Computed values

## CaMnSi (calcium manganese silicide) (space group P4/nmm), (1 0 0)-oriented surface, 5.9 Å slab
RPBE results
density of states within about 0.2 eV of the Fermi energy: 0.668 states/eV per atom
spin polarisation near the Fermi level: 0.34 %
maximum site-projected spin moment: 2.560 Bohr magnetons

## ScInAl2N4 (scandium indium aluminum nitride) (space group Pm)
PBE results
CBM effective mass: 0.25 m₀

## Zr2S2SeTe (space group Pm), ultrathin sheet, 1 monolayer
r2SCAN+D3(BJ)-ATM results
cleavage energy Ecl: 0.26 J/m^2

## PbSnSe2 (lead tin selenide) (space group R-3m), neutral lead on the tin site, 28-atom supercell, referenced to the pure elements
PET-MAD-S 1.6 (machine-learned potential) results
ΔEf: -0.53 eV